formula  symmetry  functional  result
orthorhombic ZrTaAl₂  Pnma  r2SCAN meta-GGA  real permittivity ε′ at 633 nm 3.7; imaginary part of the dielectric function at 633 nm 20
C13H9ClO2  P-1  r²SCAN+rVV10 shifted to the HSE06 gap  direct-transition absorption onset at α = 1 × 10⁴ cm⁻¹ 4.44 eV; calculated absorption onset relative to the band gap 0.05 eV; direct-transition absorption onset at α = 10 × 10⁴ cm⁻¹ 4.52 eV; direct-transition absorption coefficient α(589 nm) 0.00 per μm; ideal solar cell efficiency η (thickness L = 0.5 μm, direct absorption) 0.0 %